With HSEsol, we obtain for the (001) face of MgZr₂N₃ (Pnma, orthorhombic) (thickness t = 9.5 Å) a density of states within about 0.2 eV of the Fermi level of 0.212 states/eV per atom.
With DFT (PBEsol), we obtain for Fe₂Co₅ (C2/m, monoclinic) a calculated band gap of 0.00 eV.
Calculations on W4Mo (I4/m) with MS-B86bl yield a density of states within about 0.2 eV of the Fermi level of 0.472 states/eV per atom.
With optPBE-vdW, we obtain for the point defect Hᵢ⁰ in TaNb₇N₅ (Amm2, orthorhombic) (26-atom cell, chemical potentials of the pure elements) (remark: doubtful: it includes the strain energy of another functional's geometry) a defect formation energy of -0.15 eV.
Calculations on a 2D sheet of W₂S₃Te with r²SCAN+D3(BJ) (remark: doubtful) yield an electron affinity of 4.31 eV.
With rSCAN, we obtain for Mo₆SbAs (Pm3̄, cubic) a volume of 15.8 Å³/atom.
With hybrid DFT (HSE06), we obtain for the (101̄0) face of Sr₂Ni₃ (P3̄m1, trigonal) (thickness t = 14.0 Å) a calculated band gap of 0.00 eV.
With DFT (r2SCAN), we obtain for BaRhIrSn₂ (F222, orthorhombic) a lattice constant a of 6.340 Å, a lattice constant b of 6.341 Å, a lattice constant c of 12.04 Å, a density of 9.194 g/cm³, a mean distance to the nearest neighbour of 2.808 Å and a mean distance from Ir to its 4 nearest neighbours of 2.615 Å.
With hybrid DFT (HSE06), we obtain for the point defect Vac_{Hf}⁰ (6-fold site) in Hf₃C₂Si (P6₃/mmc, hexagonal) (36-atom cell, chemical potentials of the pure elements) (remark: doubtful: it includes the strain energy of another functional's geometry) a defect formation energy of 7.93 eV.
Calculations on the point defect Ca_{Zn}⁰ in Ca₃Cu₂Zn₂P₄ (P3̄m1, trigonal) (44-atom cell, chemical potentials of the pure elements) with r²SCAN-L (remark: doubtful: it includes the strain energy of another functional's geometry) yield a defect formation energy of -0.22 eV.
With DFT (r2SCAN), we obtain for InAlPSb (Cc) (remark: doubtful) a mean electron mass of 0.20 m_e.
With DFT (PBEsol), we obtain for the (010) face of FeBi₂SnO₆ (P2₁/c, monoclinic) (thickness t = 9.0 Å) a net moment of 0.40 μB/atom.
With DFT (PBEsol), we obtain for the (11-20) surface of Ti2GaN (R3m) (4.4 Å film) a work function of 3.61 eV.
With HSE06+D3(BJ), we obtain for the point defect Au_{As}⁰ in AuAsTe (Pca2₁, orthorhombic) (24-site supercell) a calculated gap between filled and empty levels of 0.000 eV.
With TM, we obtain for the (100) surface of GaTaO4 (Pna21) (8.4 Å film) an ionization energy of 7.11 eV.
Calculations on the point defect Mg_{Al} (site 1 of 3) in Ga₃Al₃P₅Sb (Cm, monoclinic) (substituted fraction x = 1/9) with vdW-DF-C09 (remark: doubtful: it includes the strain energy of another functional's geometry) yield a substitution energy of 0.63 eV.
With PBEsol+SOC, we obtain for the point defect Pd_{Al} in 2H-copper(I) aluminate (substituted fraction x = 1/8) (remark: doubtful: the moment doesn't fit the electron count, so bands are partly filled on this k-mesh) a net spin moment of the cell of 0.626 μB, a largest spin moment on one atom of 0.338 μB and a largest orbital moment on one atom, in size of 0.036 μB.
With HSE03, we obtain for a (100)-oriented slab of NbPt₃ (around 9 angstroms thick, outermost platinum swapped out for nickel) a calculated band gap of 0.00 eV.
Calculations on the point defect Vac_{Y}⁰ (4-fold site) in Y₃Zn (P4/mmm, tetragonal) (32-site supercell) with DFT (r2SCAN) yield a mean outward shift of the defect site's first shell of neighbours of -0.026 Å and a largest shift of a host atom of 0.085 Å.
With r²SCAN+rVV10, we obtain for a sheet of Hf5S6Se4 (C2/m) (2 layers) (remark: doubtful) a mean electron mass of 0.66 m_e.
With HISS, we obtain for the (112̄0) face of Al₄NP₃ (R3m, rhombohedral) (thickness t = 3.7 Å) an electron affinity of 3.31 eV.
With DFT (PBEsol), we obtain for the (100) face of FeCoPt (Imm2, orthorhombic) (thickness t = 5.3 Å) a net moment of 1.73 μB/atom.
With SevenNet-l3i5 (machine-learned potential), we obtain for the (111) face of Ti₆In₂O (Fm3̄m, cubic) (thickness t = 14.3 Å) a surface energy of 1.37 J/m2.
Calculations on the point defect Cl_{Te} (next to 1 Pt and 2 V) in a sheet of PtV₂Te₆ (substituted fraction x = 1/18) with DFT (r2SCAN) yield a density of states within about 0.4 eV of the Fermi level of 0.409 states/eV per atom, a spin polarisation near the Fermi level of 46.25 %, a net spin moment of the cell of 8.804 μB and a largest spin moment on one atom of 1.937 μB.